First-principles data

| Formula | Symmetry | Case | Method | Remark | Result |
|---|---|---|---|---|---|
| 4H-SiC | P63mc | interstitial C next to interstitial O | hybrid DFT (HSE06) | - | M_tot (q = +2) 0 Bohr magnetons; M_tot (q = +1) 1 Bohr magnetons; M_tot (q = 0) 0 Bohr magnetons; M_tot (q = -1) 1 Bohr magnetons; M_tot (q = -2) 0 Bohr magnetons |
| α-Al2O3 | R-3c | La on Al's site next to Mg on Al's site | hybrid DFT (HSE06) | another spin is within 0.1 eV | M_tot (q = +2) 1 Bohr magnetons |
| monoclinic HfO2 | - | Hf monovacancy (VHf) | hybrid DFT (HSE06) | the host may rearrange around v_Hf(0) | M_tot (q = 0) 0 Bohr magnetons |
| Si | - | pair made of a Ga substitutional and a Zn substitutional (GaSi–ZnSi) | hybrid DFT (HSE06) | - | M_tot (q = 0) 1 Bohr magnetons; M_tot (q = -1) 0 Bohr magnetons |